Computed values

Q: What does DFT (PBEsol) give for Ti3Co3SiGe2 [P-6] (remark: doubtful: it includes the strain energy of another functional's geometry)?
A: The energy of mixing from TiCoGe and TiCoSi in the P-62m structure is 4.195 meV/atom.